Computed values

crystal & space group & case & functional & volume [Å³/atom] \\
\hline
orthorhombic Ta$_3$Ru & Immm & - & r2SCAN meta-GGA & 17 \\
trigonal HfZrS$_4$ & P$\bar{3}$m1 & +0.75% biaxial strain in the (0001) plane & rev-vdW-DF2 & 23 \\
CsTlIn2Cl4 & P2/m & - & DFT (PBEsol) & 34 \\
Ni2Cu3 & C2/m & - & DFT (PBEsol) & 11 \\